formula; space group; system; theory; result
hexagonal HoCuAl (10-10); #189; outermost layer Ho, subsurface Cu; DFT (r2SCAN); Δz of surface Ho (positive away from the slab center) -0.14 angstrom
orthorhombic YCoGe (100); #62; outermost layer Y, subsurface Co; DFT (r2SCAN); Δz of surface Y (positive away from the slab center) -0.19 angstrom
orthorhombic ZnSiN2 (010); #33; outermost layer N, subsurface ZnSi; DFT (r2SCAN); Δz of surface N (positive away from the slab center) 0.03 angstrom
tetragonal ordered CdTe0.2S0.8 (100); #119; outermost layer Cd5TeS4, subsurface Cd5TeS4; r²SCAN+rVV10; Δz of surface Te (positive away from the slab center) 0.51 angstrom
orthorhombic RuIr3O8 (001); #71; outermost layer 2 O, subsurface RuIr3O4; DFT (r2SCAN); Δz of surface O (positive away from the slab center) 0.00 angstrom
tetragonal Rh2CrSn (101); #139; outermost layer a half layer of Cr, subsurface Rh; DFT (r2SCAN); Δz of surface Cr (positive away from the slab center) -0.15 angstrom
monoclinic Nd2AuP2O (010); #12; outermost layer Nd2AuP2O, subsurface Nd2AuP2O; DFT (r2SCAN); "Δz of surface Au (positive away from the slab center) -0.30 angstrom; Δz of surface P (positive away from the slab center) 0.20 angstrom; Δz of surface O (positive away from the slab center) -0.06 angstrom"
monoclinic Y2IrGe2 (001); #12; outermost layer YGe, subsurface YIr; DFT (r2SCAN); "Δz of surface Y (positive away from the slab center) -0.01 angstrom; Δz of surface Ge (positive away from the slab center) -0.02 angstrom"
Sr4Ga(CN2)N3; P21/c; (001) surface, ending in 2 Sr over N; DFT (r2SCAN); Δz of surface Sr (positive away from the slab center) -0.16 angstrom
hexagonal BaCuP (10-12); #194; outermost layer CuP, subsurface 2 Ba; DFT (r2SCAN); "Δz of surface Cu (positive away from the slab center) -0.37 angstrom; Δz of surface P (positive away from the slab center) -0.22 angstrom"
monoclinic Y2ZnO4 (311); #12; outermost layer 2 Y, subsurface ZnO4; DFT (r2SCAN); Δz of surface Y (positive away from the slab center) -0.27 angstrom
NiAs-type RhBi (10-10); #194; outermost layer Bi, subsurface 2 Rh; DFT (r2SCAN); Δz of surface Bi (positive away from the slab center) -0.11 angstrom
monoclinic CrBr2 (100); #12; outermost layer Br, subsurface Cr; r²SCAN+U+rVV10; Δz of surface Br (positive away from the slab center) 0.08 angstrom
DyPd2Ga; Pnma; (001) surface, ending in 2 Pd over DyGa; DFT (r2SCAN); Δz of surface Pd (positive away from the slab center) -0.45 angstrom
La2SnS5; Pbam; (010) surface, ending in S over La; DFT (r2SCAN); Δz of surface S (positive away from the slab center) 0.09 angstrom
tetragonal ScGeO (100); #129; outermost layer a half layer of ScGeO, subsurface ScGeO; DFT (r2SCAN); "Δz of surface Sc (positive away from the slab center) -0.22 angstrom; Δz of surface Ge (positive away from the slab center) -0.11 angstrom; Δz of surface O (positive away from the slab center) -0.11 angstrom"